Calculated properties

With r²SCAN, we obtain for the antiphase domain boundary on (111) in Pt3Ti (Pm-3m, No. 221) (with a shift of 1/2[1-10]) (remark: rough) a dilatation normal to the fault plane of 0.06 Å.

With r2SCAN-D4//ωB97X-D3(BJ), we obtain for the gas-phase dissociative ionization e⁻ + SnCl3(OSiMe3) → SnCl2(OSiMe3) + Cl⁺ + 2 e⁻ (remark: not checked against measurements) a thermochemical threshold at 0 K of 16.56 eV.